Within r²SCAN+rVV10, the band of the Hf-N stretch of N bonded to two C and Hf (one mode per cell) at the reacting site before the step N-Hf(NH2)(NEtMe)2* + NH3 → N-Hf(NH2)2(NEtMe)* + HNEtMe (earlier: Hf(NEtMe)4 binds at N-H and loses NEtMe as HNEtMe, then NH3 replaces the grafted group's NEtMe with NH2, releasing HNEtMe) on β-Si3N4(0001) with 6.0 NH2 and 6.0 NH per nm² (1.5 nm² cell) (remark: such values missed their lab check in r2SCAN+rVV10; less sure, as it couples to atoms that were held) is found to have a harmonic wavenumber of 515 cm⁻¹ and a harmonic freq. (deuterated, H → D) of 459 cm⁻¹. O at an interstitial site in amorphous Ga-Zn oxide (Ga:Zn = 1:1 at. ratio) was studied in HSE06 (relaxed in HSE06) (remark: a learned potential made the glass; not checked against measurements, and a related check on crystals missed), where its σ[ε(0/-2)], site-to-site equals 0.19 eV, its σ[ε(0/-1)], site-to-site equals 0.24 eV, its σ[ε(-1/-2)], site-to-site equals 0.23 eV, its site-to-site standard deviation of the charge transition level ε(0/-2) relative to the VBM equals 0.21 eV, its site-to-site standard deviation of the charge transition level ε(0/-1) relative to the VBM equals 0.22 eV and its site-to-site standard deviation of the charge transition level ε(-1/-2) relative to the VBM equals 0.27 eV.